r2SCAN+U gives Sr2MnAlO5 [Ima2] an energy offset ΔE to the next same-spin valence band of 0.14 eV.
DFT-r2SCAN gives Ba2Cu3F12 [P-1] an energy offset ΔE to the next same-spin valence band of 0.92 eV.
DFT-r2SCAN gives Tb3OsO7 [Cmcm] an energy offset ΔE to the next same-spin valence band of 0.00 eV.
r2SCAN+U gives FrMo3O8 [P-3m1] an energy offset ΔE to the next same-spin valence band of 0.14 eV.
DFT-r2SCAN gives Mn2Hf3S8 [C2/m] an energy offset ΔE to the next same-spin valence band of 0.50 eV.
r2SCAN+U gives Na2FeO4 [Cmcm] an energy offset ΔE to the next same-spin valence band of 0.35 eV.
r2SCAN+U predicts that Sr2FeWO6 [P-1] has an energy offset ΔE to the next same-spin valence band of 0.00 eV.
r2SCAN+U gives CsGdNiO3 [Cmcm] an energy offset ΔE to the next same-spin valence band of 0.00 eV.
r2SCAN+U predicts that Na2ZnCoF7 [Imma] has an energy offset ΔE to the next same-spin valence band of 0.03 eV.
r2SCAN+U gives Li4FeIrO6 [C2] an energy offset ΔE to the next same-spin valence band of 0.34 eV.
DFT-r2SCAN gives Sr2RhO5 [Pnma] an energy offset ΔE to the next same-spin valence band of 0.00 eV.
r2SCAN+rVV10 gives Rb2Np2SnSe6 [C2/m] an energy offset ΔE to the next same-spin valence band of 0.09 eV.
r2SCAN+rVV10 predicts that FrRuS2 [Immm] has an energy offset ΔE to the next same-spin valence band of 0.03 eV.
r2SCAN+U predicts that Rb3FeO3 [C2/m] has an energy offset ΔE to the next same-spin valence band of 0.19 eV.
DFT-r2SCAN predicts that PdSc3O6 [R-3] has an energy offset ΔE to the next same-spin valence band of 0.00 eV.
DFT-r2SCAN gives Rb3Rh2O4 [Cmcm] an energy offset ΔE to the next same-spin valence band of 0.00 eV.
r2SCAN+rVV10 predicts that MnAt2 [P-3m1] has an energy offset ΔE to the next same-spin valence band of 0.00 eV.
r2SCAN+U gives Na3CoSc3O8 [R-3m] an energy offset ΔE to the next same-spin valence band of 0.06 eV.
DFT-r2SCAN gives Ag2As2O7 [C2/m] an energy offset ΔE to the next same-spin valence band of 0.00 eV.
DFT-r2SCAN predicts that Gd3AlS6 [Cmc21] has an energy offset ΔE to the next same-spin valence band of 0.00 eV.
DFT-r2SCAN predicts that Cu2Mg11O13 [C2/m] has an energy offset ΔE to the next same-spin valence band of 0.00 eV.
DFT-r2SCAN gives Ba2NpHfO6 [C2/m] an energy offset ΔE to the next same-spin valence band of 0.00 eV.
r2SCAN+U predicts that Sr4Fe3ReO12 [Im-3m] has an energy offset ΔE to the next same-spin valence band of 0.00 eV.
r2SCAN+rVV10 gives Gd6NiCl10 [P-1] an energy offset ΔE to the next same-spin valence band of 0.13 eV.